DFT results

Task: estimate the an optimally tuned hybrid (PBE-based) result for Sc2Ba3O6 (I4/mmm, #139).
Answer: tuned share of exact exchange at short range 24.2 % and spread of the Wannier function that it's tuned on 1.57 Å²

Q: What does an optimally tuned hybrid (PBE-based) give for Zn4Se3S (P-43m, #215)?
A: The tuned share of exact exchange at short range is 33.5 % and the spread of the Wannier function that it's tuned on is 3.19 Å².